Q: What does PBEsol (partly with r2SCAN force constants) + T-matrix and Boltzmann transport give for Cr on In's site in bixbyite In2O3 in Ia-3 (C2-symmetric In site, neutral, 3 unpaired electrons, 1e20 defects/cm³) (remark: the same calculation in r2SCAN missed its lab check; leaves out scattering by the defect's spin or reorientation; sensitive to a small gap between the defect's levels)?
A: The mean phonon-defect scattering rate from the mass change alone (0.5 THz) is 0.0050 ns⁻¹, the mean phonon-defect scattering rate from the mass change alone (1 THz) is 0.077 ns⁻¹, the mean phonon-defect scattering rate from the mass change alone (1.5 THz) is 0.38 ns⁻¹, the mean phonon-defect scattering rate from the mass change alone (2 THz) is 1.2 ns⁻¹, the mean phonon-defect scattering rate from the mass change alone (3 THz) is 6.3 ns⁻¹ and the mean phonon-defect scattering rate from the mass change alone (4 THz) is 23 ns⁻¹.

Task: estimate the HSE06 (partly with r2SCAN force constants) + T-matrix and Boltzmann transport result for W_In in zinc blende indium phosphide (neutral charge state, 1 unpaired electron, defect concentration 1 × 10²⁰ cm⁻³) (remark: the same calculation in r2SCAN missed its lab check; leaves out scattering by the defect's spin or reorientation; from a small supercell, whose images affect the defect strongly).
Answer: mean phonon-defect scattering rate from the mass change alone (0.5 THz) 0.018 ns⁻¹, mean phonon-defect scattering rate from the mass change alone (1 THz) 0.50 ns⁻¹, mean phonon-defect scattering rate from the mass change alone (1.5 THz) 10 ns⁻¹, mean phonon-defect scattering rate from the mass change alone (2 THz) 25 ns⁻¹ and mean phonon-defect scattering rate from the mass change alone (3 THz) 12 ns⁻¹

Q: What does PBEsol (partly with r2SCAN force constants) + T-matrix and Boltzmann transport give for Cr_Zn in indium gallium zinc oxide in R3m, No. 160 (modeled as ordered, net defect charge +2 e, 2S = 2, defects at 1 × 10²⁶ m⁻³, scattering by free carriers omitted) (remark: the same calculation in r2SCAN missed its lab check on dopants that give free carriers; leaves out scattering by the defect's spin or reorientation; the real, disordered material conducts heat much less well)?
A: The mean phonon-defect scattering rate from the mass change alone (1.5 THz) is 0.025 ns⁻¹.

Q: What does r2SCAN + T-matrix and Boltzmann transport give for Mn on Zn's site in wurtzite ZnO in P63mc (charge +1, 4 unpaired electrons, no free-carrier scattering, 1e20 defects/cm³) (remark: this method missed its lab check on dopants that give free carriers; leaves out scattering by the defect's spin or reorientation)?
A: The mean phonon-defect scattering rate from the mass change alone (1.5 THz) is 0.024 ns⁻¹, the mean phonon-defect scattering rate from the mass change alone (2 THz) is 0.086 ns⁻¹, the mean phonon-defect scattering rate from the mass change alone (3 THz) is 1.2 ns⁻¹ and the mean phonon-defect scattering rate from the mass change alone (4 THz) is 2.2 ns⁻¹.

Q: What does r2SCAN + T-matrix and Boltzmann transport give for Pd on Mg's site in MgO in Fm-3m (charge +2, no free-carrier scattering, 1e20 defects/cm³) (remark: this method missed its lab check on dopants that give free carriers)?
A: The mean phonon-defect scattering rate from the mass change alone (2 THz) is 1.6 ns⁻¹, the mean phonon-defect scattering rate from the mass change alone (3 THz) is 17 ns⁻¹, the mean phonon-defect scattering rate from the mass change alone (4 THz) is 220 ns⁻¹, the mean phonon-defect scattering rate from the mass change alone (6 THz) is 82 ns⁻¹, the mean phonon-defect scattering rate from the mass change alone (8 THz) is 30 ns⁻¹ and the mean phonon-defect scattering rate from the mass change alone (12 THz) is 21 ns⁻¹.

Q: What does r2SCAN + T-matrix and Boltzmann transport give for Cl_As in zinc blende boron arsenide (defects of charge +2 at 1 × 10²⁰ cm⁻³, no scattering by free electrons or holes) (remark: this method missed its lab check on dopants that give free carriers; rough, as an atom is too loosely held to be harmonic)?
A: The mean phonon-defect scattering rate from the mass change alone (1.5 THz) is 0.060 ns⁻¹, the mean phonon-defect scattering rate from the mass change alone (2 THz) is 0.19 ns⁻¹, the mean phonon-defect scattering rate from the mass change alone (3 THz) is 1.0 ns⁻¹, the mean phonon-defect scattering rate from the mass change alone (4 THz) is 3.9 ns⁻¹, the mean phonon-defect scattering rate from the mass change alone (6 THz) is 29 ns⁻¹ and the mean phonon-defect scattering rate from the mass change alone (8 THz) is 46 ns⁻¹.

Task: estimate the HSE06 (partly with r2SCAN force constants) + T-matrix and Boltzmann transport result for a vanadium-for-Al substitution in α-alumina in R-3c, No. 167 (charge q = 0, 2S = 2, n_def = 1×10²⁰ cm⁻³) (remark: the same calculation in r2SCAN missed its lab check; leaves out scattering by the defect's spin or reorientation).
Answer: mean phonon-defect scattering rate from the mass change alone (2 THz) 0.063 ns⁻¹, mean phonon-defect scattering rate from the mass change alone (3 THz) 0.38 ns⁻¹, mean phonon-defect scattering rate from the mass change alone (4 THz) 1.6 ns⁻¹, mean phonon-defect scattering rate from the mass change alone (6 THz) 25 ns⁻¹, mean phonon-defect scattering rate from the mass change alone (8 THz) 59 ns⁻¹ and mean phonon-defect scattering rate from the mass change alone (12 THz) 29 ns⁻¹

Q: What does HSE06 (partly with r2SCAN force constants) + T-matrix and Boltzmann transport give for Rh on Ga's site in beta-Ga2O3 in C2/m (octahedral Ga site, neutral, 1e20 defects/cm³) (remark: the same calculation in r2SCAN missed its lab check)?
A: The mean phonon-defect scattering rate from the mass change alone (1.5 THz) is 0.11 ns⁻¹, the mean phonon-defect scattering rate from the mass change alone (2 THz) is 0.46 ns⁻¹, the mean phonon-defect scattering rate from the mass change alone (3 THz) is 3.9 ns⁻¹, the mean phonon-defect scattering rate from the mass change alone (4 THz) is 17 ns⁻¹ and the mean phonon-defect scattering rate from the mass change alone (6 THz) is 10 ns⁻¹.

Q: What does PBEsol (partly with r2SCAN force constants) + T-matrix and Boltzmann transport give for P on O's site in monoclinic HfO2 in P21/c (threefold O site, charge +1, P relaxed off the site, like an interstitial beside a vacancy, no free-carrier scattering, 1e20 defects/cm³) (remark: the same calculation in r2SCAN missed its lab check on dopants that give free carriers; the host's anharmonic force constants fit less well than usual)?
A: The mean phonon-defect scattering rate from the mass change alone (1.5 THz) is 0.0098 ns⁻¹, the mean phonon-defect scattering rate from the mass change alone (2 THz) is 0.031 ns⁻¹, the mean phonon-defect scattering rate from the mass change alone (3 THz) is 0.27 ns⁻¹, the mean phonon-defect scattering rate from the mass change alone (4 THz) is 2.7 ns⁻¹, the mean phonon-defect scattering rate from the mass change alone (6 THz) is 15 ns⁻¹ and the mean phonon-defect scattering rate from the mass change alone (8 THz) is 28 ns⁻¹.

Task: estimate the r2SCAN + T-matrix and Boltzmann transport result for Zr_Al in wurtzite aluminum nitride (defect conc. 1E20/cm3, q = -1, 2 unpaired e⁻, excl. free-carrier scattering) (remark: this method missed its lab check on dopants that give free carriers; leaves out scattering by the defect's spin or reorientation).
Answer: mean phonon-defect scattering rate from the mass change alone (2 THz) 0.81 ns⁻¹, mean phonon-defect scattering rate from the mass change alone (3 THz) 6.0 ns⁻¹, mean phonon-defect scattering rate from the mass change alone (4 THz) 38 ns⁻¹, mean phonon-defect scattering rate from the mass change alone (6 THz) 200 ns⁻¹, mean phonon-defect scattering rate from the mass change alone (8 THz) 60 ns⁻¹ and mean phonon-defect scattering rate from the mass change alone (12 THz) 63 ns⁻¹